Simulation summary

According to r²SCAN+rVV10, Ca-doped zinc-blende Zn$_{0.67}$Mg$_{0.33}$O (16.7% of cations replaced) (fully relaxed, single Zn$_{24}$Mg$_{16}$Ca$_8$O$_{48}$ SQS) has a volume per cation of 24.99 Å³.
According to r²SCAN+rVV10, rock salt AlN with Mg on 8.33% of the cation sites and Sn on 8.33% of the cation sites (stress-free, one quasi-random Al40Mg4Sn4N48 cell) has a volume per cation of 17.40 Å³.
According to r²SCAN+rVV10, Pca2₁ HfO$_2$ with 6.25% Lu on cation sites, compensated by vacancies on 1.56% of O sites (Hf$_{30}$Lu$_2$O$_{63}$ SQS (one configuration), (001) film strained biaxially by 0%, collective polarization reversal, o-t-o path) has a volume per cation site (TS) of 33.36 Å³ and a calculated energy gap (at the transition state) of 4.26 eV.
According to r²SCAN+rVV10, polar orthorhombic Hf$_{0.5}$Zr$_{0.5}$O$_2$ (space group Pca2₁) ((011) film, ε$_{xx}$ = ε$_{yy}$ = -2%, single SQS cell (Hf$_{16}$Zr$_{16}$O$_{64}$), lowest unconstrained switching pathway found, 32 f.u. switched) has a volume per cation site (TS) of 32.90 Å³ and a calculated energy gap (at the transition state) of 4.62 eV.
According to r²SCAN+rVV10, polar orthorhombic (Pca21) Hf0.5Zr0.5O2 with Gd on 12.5% of the cation sites and F on 6.25% of the anion sites (stress-free, one quasi-random Hf14Zr14Gd4O60F4 cell, uniform polarization reversal through the tetragonal structure) (remark: the tetragonal structure is distorted; 4f levels left out) has a volume per cation site (TS) of 34.63 Å³ and a calculated energy gap (at the transition state) of 4.59 eV.
According to r²SCAN+rVV10, sphalerite-structure GaN:(Be,Hf) with 8.33 at.% Be and 8.33 at.% Hf relative to all cations (fully relaxed, single Ga$_{40}$Be$_4$Hf$_4$N$_{48}$ SQS) has a volume per cation of 22.59 Å³.
According to r²SCAN+rVV10, In/La co-substituted wurtzite AlN with cation-site fractions of 16.7% In and 16.7% La (zero stress, single Al$_{32}$In$_8$La$_8$N$_{48}$ SQS, lowest-energy unconstrained switching path found, 48 f.u. reversed) has a volume per cation site (TS) of 25.89 Å³, a c/a ratio at the transition state of 1.636 and a calculated energy gap (at the transition state) of 1.96 eV.
At the r²SCAN+rVV10 level, La–Y co-doped polar o-phase HfO$_2$ (Pca2_1) with La on 3.12% and Y on 3.12% of cation sites, compensated by vacancies on 1.56% of O sites (zero stress, single Hf$_{30}$LaYO$_{63}$ SQS, lowest-energy unconstrained switching path found, 32 f.u. reversed) shows a volume per cation site (TS) of 33.25 Å³ and a calculated energy gap (at the transition state) of 4.13 eV.
According to r²SCAN+rVV10, Pca2₁ HfO$_2$ with 12.5% Gd on cation sites, compensated by vacancies on 3.12% of O sites ((111) epitaxial film, 0% biaxial strain, alloy modeled by one Hf$_{28}$Gd$_4$O$_{62}$ SQS) has a volume per cation of 34.12 Å³, a mean polar shift of the anions from ideal fluorite positions of 0.243 angstrom and a half the trace of the in-plane stress tensor (tensile positive) of 0.6 GPa.
At the r²SCAN+rVV10 level, Mg/Ti co-substituted wurtzite AlN with cation-site fractions of 16.7% Mg and 16.7% Ti ((0001) epitaxial film, biaxial strain of -3%, alloy modelled by one Al$_{32}$Mg$_8$Ti$_8$N$_{48}$ SQS, spatially uniform P reversal passing through hexagonal BN-like layers) shows a volume per cation site (TS) of 18.89 Å³, a c/a ratio at the transition state of 1.479 and a calculated energy gap (at the transition state) of 0.79 eV.
At the r²SCAN+rVV10 level, Hf$_{0.5}$Zr$_{0.5}$O$_2$:(La,Mo) in the polar Pca2₁ phase, on 12.5% and 6.25% of cation sites respectively (stress-free, one Hf$_{13}$Zr$_{13}$La$_4$Mo$_2$O$_{64}$ SQS, homogeneous ferroelectric reversal along the tetragonal-mediated path) shows a volume per cation site (TS) of 35.41 Å³ and a calculated energy gap (at the transition state) of 2.28 eV.
According to r²SCAN+rVV10, AlN, layered hexagonal, buckling suppressed by constraint, cation-site dopants Mg (12.5%) and Ge (12.5%) (fully relaxed, single Al$_{36}$Mg$_6$Ge$_6$N$_{48}$ SQS) has a volume per cation of 20.06 Å³ and a c/a ratio of 1.266.
According to r²SCAN+rVV10, HfO$_2$:(Mg,W) in the polar Pca2₁ phase, on 3.12% and 3.12% of cation sites respectively (fully relaxed, one Hf$_{30}$MgWO$_{64}$ SQS, uniform shift-across (SA) switching path through Pbcm, O passing through the cation planes) has a volume per cation site (TS) of 32.21 Å³ and a calculated energy gap (at the transition state) of 2.70 eV.
At the r²SCAN+rVV10 level, HfO$_2$, polar orthorhombic Pca21 structure, O sublattice 3.12% vacant with no charge compensation (biaxially strained (-2%) (001) film, Hf$_{32}$O$_{62}$ cell, single-domain polarization reversal passing through the tetragonal phase) shows a volume per cation site (TS) of 32.15 Å³ and a calculated energy gap (at the transition state) of 1.68 eV.
At the r²SCAN+rVV10 level, Ca/Hf co-substituted wurtzite GaN with cation-site fractions of 16.7% Ca and 16.7% Hf ((0001) epitaxial film, biaxial strain of +2%, alloy modelled by one Ga$_{32}$Ca$_8$Hf$_8$N$_{48}$ SQS, spatially uniform P reversal passing through hexagonal BN-like layers) shows a volume per cation site (TS) of 24.34 Å³, a c/a ratio at the transition state of 1.412 and a calculated energy gap (at the transition state) of 1.73 eV.
According to r²SCAN+rVV10, Pca2₁ Hf$_{0.5}$Zr$_{0.5}$O$_2$ with 3.12% Be on cation sites, compensated by vacancies on 1.56% of O sites ((001) epitaxial film, biaxial strain of +2%, alloy modelled by one Zr$_{16}$Hf$_{15}$BeO$_{63}$ SQS, spatially uniform switching where the spacer layers turn polar and the polar layers turn into spacers) has a volume per cation site (TS) of 34.63 Å³ and a calculated energy gap (at the transition state) of 4.25 eV.
According to r²SCAN+rVV10, polar orthorhombic (Pca21) HfO2 with Gd on 6.25% of the cation sites and compensating vacancies on 1.56% of the O sites (clamped to the polar phase's (111) plane at +2% biaxial strain, in its own lowest orientation, one quasi-random Hf30Gd2O63 cell) has a volume per cation of 34.32 Å³ and a half the trace of the in-plane stress tensor (tensile positive) of 6.5 GPa.
At the r²SCAN+rVV10 level, Sc/V co-doped tetragonal HfO$_2$ (P42/nmc) with 6.25% Sc and 6.25% V on the cation sites (fully relaxed, single Hf$_{28}$Sc$_2$V$_2$O$_{64}$ SQS) (remark: the tetragonal cell is distorted, and is tetragonal only on average) shows a volume per cation of 32.99 Å³.
At the r²SCAN+rVV10 level, tetragonal (P42/nmc) ZrO2 with Sr on 3.12% of the cation sites, compensating vacancies on 1.56% of the O sites and uncompensated vacancies on 3.12% of the O sites (stress-free, one quasi-random Zr31SrO61 cell) shows a volume per cation of 33.67 Å³.
According to r²SCAN+rVV10, ZrO$_2$:(Sr,Nb) in the polar Pca2₁ phase, on 3.12% and 6.25% of cation sites respectively (zero stress, single Zr$_{29}$Nb$_2$SrO$_{64}$ SQS, lowest-energy unconstrained switching path found, 32 f.u. reversed) has a volume per cation site (TS) of 34.19 Å³ and a calculated energy gap (at the transition state) of 3.72 eV.
At the r²SCAN+rVV10 level, sphalerite-structure AlN:(Sr,Ge) with 8.33 at.% Sr and 8.33 at.% Ge relative to all cations (fully relaxed, single Al$_{40}$Sr$_4$Ge$_4$N$_{48}$ SQS) shows a volume per cation of 22.22 Å³.
According to r²SCAN+rVV10, Hf$_{0.5}$Zr$_{0.5}$O$_2$:(La,Ta) in the polar Pca2₁ phase, on 6.25% and 6.25% of cation sites respectively (in-plane lattice fixed to the polar phase's (001) plane at -2% biaxial strain, most stable orientation of this phase, one Hf$_{14}$Zr$_{14}$La$_2$Ta$_2$O$_{64}$ special quasirandom structure) has a volume per cation of 34.03 Å³ and a half the trace of the in-plane stress tensor (tensile positive) of -1.2 GPa.
According to r²SCAN+rVV10, Pca2₁ Hf$_{0.5}$Zr$_{0.5}$O$_2$ with 6.25% Lu on cation sites, compensated by vacancies on 1.56% of O sites (in-plane lattice fixed to the polar phase's (001) plane at 0% biaxial strain, most stable orientation of this phase, one Hf$_{15}$Zr$_{15}$Lu$_2$O$_{63}$ special quasirandom structure) has a volume per cation of 33.75 Å³ and a half the trace of the in-plane stress tensor (tensile positive) of 0.0 GPa.
According to r²SCAN+rVV10, wurtzite-structure Zn$_{0.67}$Mg$_{0.33}$O with 2.08% cation-site occupancy by cerium and 2.08% charge-compensating metal-site vacancies (zero stress, single Zn$_{30}$Mg$_{16}$CeO$_{48}$ SQS, lowest-energy unconstrained switching path found, 48 f.u. reversed) has a volume per cation site (TS) of 22.76 Å³, a c/a ratio at the transition state of 1.324 and a calculated energy gap (at the transition state) of 1.31 eV.
At the r²SCAN+rVV10 level, Pca2₁ HfO$_2$ with 6.25% La on cation sites, compensated by vacancies on 1.56% of O sites (in-plane lattice fixed to the polar phase's (001) plane at +1% biaxial strain, most stable orientation of this phase, one Hf$_{30}$La$_2$O$_{63}$ special quasirandom structure) shows a volume per cation of 34.01 Å³ and a half the trace of the in-plane stress tensor (tensile positive) of 1.9 GPa.
According to r²SCAN+rVV10, ZrO$_2$:(Mg,Nb) in the polar Pca2₁ phase, on 6.25% and 12.5% of cation sites respectively (fully relaxed, single Zr$_{26}$Nb$_4$Mg$_2$O$_{64}$ SQS) has a volume per cation of 33.43 Å³ and a mean polar shift of the anions from ideal fluorite positions of 0.276 angstrom.
At the r²SCAN+rVV10 level, polar orthorhombic ZrO$_2$ (space group Pca2₁) ((011) film, equibiaxial strain -1%, lowest known unconstrained path from this search for polarization switching in 32 f.u.) shows a volume per cation site (TS) of 33.92 Å³ and a calculated energy gap (at the transition state) of 4.49 eV.
At the r²SCAN+rVV10 level, sphalerite-structure AlN:(B,Lu) with 16.7 at.% B and 16.7 at.% Lu relative to all cations (fully relaxed, single Al$_{32}$B$_8$Lu$_8$N$_{48}$ SQS) shows a volume per cation of 21.28 Å³.
According to r²SCAN+rVV10, rock salt GaN with Zn on 12.5% of the cation sites and Ge on 12.5% of the cation sites (stress-free, one quasi-random Ga36Zn6Ge6N48 cell) has a volume per cation of 18.76 Å³.
According to r²SCAN+rVV10, Be/Ge co-doped rocksalt AlN with 25% Be and 25% Ge on the cation sites (fully relaxed, single Al$_{24}$Be$_{12}$Ge$_{12}$N$_{48}$ SQS) has a volume per cation of 16.58 Å³.
At the r²SCAN+rVV10 level, Pca2₁ Hf$_{0.5}$Zr$_{0.5}$O$_2$ with 3.12% Sr on cation sites, compensated by vacancies on 1.56% of O sites (Zr$_{16}$Hf$_{15}$SrO$_{63}$ SQS (one configuration), (111) film strained biaxially by -3%, collective polarization reversal, o-t-o path) (remark: the tetragonal structure is distorted) shows a volume per cation site (TS) of 32.99 Å³ and a calculated energy gap (at the transition state) of 4.08 eV.
At the r²SCAN+rVV10 level, rock salt ZnO with S on 4.17% of the anion sites (variable-cell relaxation to zero stress, Zn$_{48}$O$_{46}$S$_2$ supercell) shows a volume per cation of 19.78 Å³.